First-principles data

With revPBE, we obtain for RuCo2PtAl4 (space group Cmmm) ((001) plane strained biaxially by -1%) a density of states within about 0.2 eV of the Fermi level of 0.333 states/eV per atom.

Calculations on Au3PdSn4 (space group P2/m) with WC yield a density of states within about 0.2 eV of the Fermi level of 0.342 states/eV per atom.

Calculations on RbTl2Bi (space group Fm-3m) ((001) plane strained biaxially by +1.6%) with DFT (LDA) yield a density of states within about 0.2 eV of the Fermi level of 0.216 states/eV per atom, a mean Fermi velocity of 6.974 10⁵ m/s, an energy relative to the unstrained cell of 1.158 meV/atom and a mean in-plane stress, positive in tension of 0.429 GPa.

With optB88-vdW, we obtain for ZrTaSi (space group Ima2) a density of states within about 0.2 eV of the Fermi level of 0.556 states/eV per atom.

Calculations on TaSiC2 (space group P3m1) with DFT (PBE) yield a density of states within about 0.2 eV of the Fermi level of 0.217 states/eV per atom.

Calculations on PdPt3SiGe3 (space group Pm) with DFT (r2SCAN) yield a density of states within about 0.2 eV of the Fermi level of 0.251 states/eV per atom.

With DFT (PBEsol), we obtain for CoFe (space group R-3m) (remark: doubtful) a density of states within about 0.2 eV of the Fermi level of 1.357 states/eV per atom, a spin polarisation near the Fermi level of -19.26 %, a resistivity times mean free path, ρλ (mean over directions) of 5.573 10⁻¹⁶ Ω m² and a resistivity times mean free path, ρλ (in the basal plane) of 5.139 10⁻¹⁶ Ω m².

Calculations on HfIrSi (space group P-62m) with DFT (LDA) yield a density of states within about 0.2 eV of the Fermi level of 0.469 states/eV per atom.